Simulation summary

AgSbF6 (R-3)
functional: SevenNet-l3i5 (machine-learned potential)
bulk modulus K: 5 GPa